First-principles data

GGA-PBE gives NbTaNa2O6 (space group R-3) (uniaxial strain ε = -3% along [0001]) a mean transverse strain of 0.775 %. PET-OMat-S (machine-learned potential) gives PbGaV6 (space group Pm-3) (remark: without LO-TO splitting) a highest zone-center phonon of 231 cm-1. GGA-PBE gives CoCu (space group P-3m1) (using the RhCo cell parameters) a magnetic moment of 0.00 μB/atom. HSEsol gives AlSc3InN5 (space group Cm) a calculated smallest direct gap of 2.612 eV. LDA gives a 2D sheet of BiSbGa2Te6 a hole mass (harmonic mean over directions) of 0.666 m_e. PET-OMAD-S (machine-learned potential) gives Al2BP3 (space group C222_1) (ordered, space group C2) an energy relative to the I-4m2 order of -76.18 meV/atom. GGA-PBE predicts that AlGa2N3 (space group P3m1) ((0001) plane strained biaxially by +3%) has an electron effective mass of 0.17 m_e. GGA-PBEsol gives VW4N5 (space group I4/m) (P = 3 GPa) a density of states within about 0.2 eV of the Fermi level of 0.538 states/eV per atom, a spin polarisation near the Fermi level of 54.34 % and a largest spin moment on one atom of 1.720 μB.